Calculated properties

YSc3O6 (P21/m) by HSE06 with spin-orbit coupling where it matters, at 300 K -> conduction-band DOS effective mass from HSE06 1.00 m_0
ScPt2 (I41/amd) by r2SCAN -> volumetric mass density 14.77 g/cm³, signed distance to the hull of all other phases (positive above) -27 meV/atom, cohesive energy 6.35 eV per atom, electronic DOS g(EF) 0.35 per eV per atom
Nd2Bi(114) slab (I4/mmm) by r2SCAN+rVV10 -> γ_surf 1.02 J/m^2
PN5S3F2 (R3m) by DD-RSH-CAM -> computed band-gap energy 5.42 eV
C15 LaOs2 (Fd-3m) by r2SCAN+rVV10 -> formation energy from the elements -0.01 eV per atom
Sr3Ag3In8 (Immm) by r2SCAN+rVV10 -> formation energy from the elements -0.42 eV per atom
Cu4TiS4 (I-42m) by HSE06 -> net spin moment 0.00 Bohr magnetons per atom
Zr2TiC2 (C2/m), neutral C vacancy by r2SCAN with the RPA's correction -> RPA-corrected vacancy formation energy of the most electronegative element 2.29 eV
VNi(001) slab (I41/amd) by r2SCAN -> γ_surf 2.39 J/m^2
Mg2Ag6Ga3 (P-1), (11-3) surface by r2SCAN (remark: perhaps lowered by a distortion) -> γ_surf 0.84 J/m^2
M-type GdTaO4 (C2/c) by r2SCAN, with HSE06's ε∞ -> low-frequency dielectric constant 19.4
Cu2CdSnTe3S (Cm) by HSE06 -> hole Fermi surface complexity factor (HSE06) 0.9, smallest principal hole effective mass (HSE06) 0.26 m_0, HSE06 hole effective mass along the heaviest direction 1.29 m_0, HSE06 minimum direct VB1–VB2 splitting near the VBM 0.05 eV, assured hole Fermi surface complexity factor (HSE06) 0.9, assured valence-band density of states effective mass at the HSE06 level 0.46 m_0
Mg3Zr3N(311) slab (Fd-3m) by r2SCAN+rVV10 -> γ_surf 1.52 J/m^2
CuNb4Te2Se6 (C2/m) by r2SCAN+D4 -> largest local moment 0.22 Bohr magnetons, spontaneous magnetization 0.00 T, abs(P(EF)) 0.00 %, energy of the lowest non-ferromagnetic order relative to the ferromagnetic state -5 meV per magnetic atom
Gd2AlGe6 (C2/m) by r2SCAN -> volumetric mass density 7.01 g/cm³, signed distance to the hull of all other phases (positive above) 30 meV/atom, cohesive energy 4.32 eV per atom, electronic DOS g(EF) 0.26 per eV per atom
Be15InSn16P32(211) slab (P-4) by r2SCAN -> γ_surf 0.95 J/m^2
Sr4Pt (Cmce), element: Pt by r2SCAN, initial state alone -> mean Pt 4f7/2 core-electron binding energy (CEBE) neglecting final-state effects 70.62 eV, site-to-site spread (max − min) of Pt 4f7/2 binding energies in the initial-state approximation 0.00 eV
Al4SnO7 (Pmn21) by r2SCAN -> formation energy from the elements -2.88 eV per atom
Cd2Sn2As3P (C2) by HSE06 -> hole Fermi surface complexity factor (HSE06) 0.9, smallest principal hole effective mass (HSE06) 0.23 m_0, HSE06 hole effective mass along the heaviest direction 0.48 m_0, HSE06 minimum direct VB1–VB2 splitting near the VBM 0.08 eV, assured hole Fermi surface complexity factor (HSE06) 0.9, assured valence-band density of states effective mass at the HSE06 level 0.32 m_0
MnFe2Ge3(041) slab (Cmmm) by r2SCAN -> γ_surf 1.41 J/m^2
ScPtSn (P-62c) by r2SCAN+rVV10 -> volumetric mass density 10.32 g/cm³, signed distance to the hull of all other phases (positive above) -103 meV/atom, cohesive energy 5.70 eV per atom, electronic DOS g(EF) 0.42 per eV per atom
MgNi4O8(103) slab (Imm2) by r2SCAN+U (remark: may be polar) -> γ_surf 0.98 J/m^2
Cd3Zn2TeSe4 (Imm2), interstitial Li by r2SCAN+rVV10 (remark: may include the filling of a band) -> interstitial lithium binding energy 0.13 eV, insertion voltage for a single Li atom 0.13 V
Ti15TaO32 (P-4m2) by r2SCANh -> atomic volume 11.4 Å³/atom